Simulation summary

VNi6Cd (P4/mmm) by DFT-PBEsol => C33 273.4 GPa, C44 117.5 GPa, VRH Poisson's ratio 0.312, longitudinal sound speed in the polycrystalline material 5.875 km s⁻¹, polycrystalline shear wave velocity 3.072 km s⁻¹, Debye temperature from elastic wave velocities 453.2 K
MgScZr2C (P4/mmm) by DFT-PBEsol => C33 207.8 GPa, C44 73.75 GPa, direction-averaged Drude plasma frequency 3.307 eV, in-plane Drude plasma frequency 3.370 eV, Drude plasma energy ħω_p along the c axis 3.175 eV, product of resistivity and electron mean free path, averaged over directions 16.82 10⁻¹⁶ Ω m²
ZrVCSi (P-3m1, no. 164) by DFT-PBEsol => C33 313.8 GPa, C44 158.4 GPa, VRH Poisson's ratio 0.236, longitudinal sound speed in the polycrystalline material 7.740 km s⁻¹, polycrystalline shear wave velocity 4.551 km s⁻¹, Debye temperature from elastic wave velocities 632.4 K
Ti3Zn2Si (P4/mmm, no. 123) by DFT-PBEsol => C33 175.3 GPa, C44 105.3 GPa, VRH Poisson's ratio 0.331, longitudinal sound speed in the polycrystalline material 5.800 km s⁻¹, polycrystalline shear wave velocity 2.919 km s⁻¹, Debye temperature from elastic wave velocities 399.5 K
Ti3Ni2Ag3 (P-62m, no. 189) by DFT-PBEsol => C33 166.1 GPa, C44 48.70 GPa, VRH Poisson's ratio 0.348, longitudinal sound speed in the polycrystalline material 5.072 km s⁻¹, polycrystalline shear wave velocity 2.447 km s⁻¹, Debye temperature from elastic wave velocities 332.9 K
CaNi2InZn2 (P-3m1, no. 164) by HSE03 => C33 67.65 GPa, C44 31.15 GPa, VRH Poisson's ratio 0.304, longitudinal sound speed in the polycrystalline material 4.069 km s⁻¹, polycrystalline shear wave velocity 2.159 km s⁻¹, Debye temperature from elastic wave velocities 274.9 K
In2SbS (P4/mmm) by DFT-PBEsol => C33 132.2 GPa, C44 24.36 GPa, VRH Poisson's ratio 0.288, longitudinal sound speed in the polycrystalline material 4.004 km s⁻¹, polycrystalline shear wave velocity 2.185 km s⁻¹, Debye temperature from elastic wave velocities 249.1 K
Ti2CuAl3 (P3m1, no. 156) by DFT-PBEsol => C33 249.4 GPa, C44 46.86 GPa, VRH Poisson's ratio 0.328, longitudinal sound speed in the polycrystalline material 6.128 km s⁻¹, polycrystalline shear wave velocity 3.104 km s⁻¹, Debye temperature from elastic wave velocities 415.3 K
LaSc2Ga3 (P4/mmm, no. 123) by hybrid DFT (HSE06) => C33 109.8 GPa, C44 64.81 GPa, VRH Poisson's ratio 0.254
Cs2CdCl3I (I4mm, no. 107) by DFT-PBEsol => C33 21.10 GPa, C44 2.63 GPa, VRH Poisson's ratio 0.322, longitudinal sound speed in the polycrystalline material 2.386 km s⁻¹, polycrystalline shear wave velocity 1.222 km s⁻¹, Debye temperature from elastic wave velocities 123.8 K
RuRhNiAl3 (P4mm, no. 99) by DFT-PBEsol => C33 351.7 GPa, C44 116.8 GPa, direction-averaged Drude plasma frequency 4.374 eV, in-plane Drude plasma frequency 4.611 eV, Drude plasma energy ħω_p along the c axis 3.858 eV, product of resistivity and electron mean free path, averaged over directions 16.35 10⁻¹⁶ Ω m²
LuRh2PtB (P4/mmm, no. 123) by rev-vdW-DF2 => C33 387.5 GPa, C44 59.60 GPa, VRH Poisson's ratio 0.315, longitudinal sound speed in the polycrystalline material 4.867 km s⁻¹, polycrystalline shear wave velocity 2.530 km s⁻¹, Debye temperature from elastic wave velocities 344.5 K
Ru2CuAl3 (P4/mmm, no. 123) by hybrid DFT (HSE06) => C33 323.0 GPa, C44 104.7 GPa, VRH Poisson's ratio 0.246, longitudinal sound speed in the polycrystalline material 6.693 km s⁻¹, polycrystalline shear wave velocity 3.886 km s⁻¹, Debye temperature from elastic wave velocities 543.3 K
ScTi3Sb2P2 (P3m1) by DFT-PBEsol => C33 183.8 GPa, C44 109.5 GPa, VRH Poisson's ratio 0.268, longitudinal sound speed in the polycrystalline material 5.923 km s⁻¹, polycrystalline shear wave velocity 3.336 km s⁻¹, Debye temperature from elastic wave velocities 419.6 K
Ir2PtNiAl2 (P4mm) by BEEF-vdW => C33 270.8 GPa, C44 121.5 GPa, VRH Poisson's ratio 0.311, longitudinal sound speed in the polycrystalline material 4.870 km s⁻¹, polycrystalline shear wave velocity 2.548 km s⁻¹, Debye temperature from elastic wave velocities 354.2 K
LaSc2Mg3 (P4/mmm, no. 123) by DFT-PBEsol => C33 56.03 GPa, C44 43.54 GPa, direction-averaged Drude plasma frequency 2.747 eV, in-plane Drude plasma frequency 2.961 eV, Drude plasma energy ħω_p along the c axis 2.260 eV, product of resistivity and electron mean free path, averaged over directions 19.65 10⁻¹⁶ Ω m²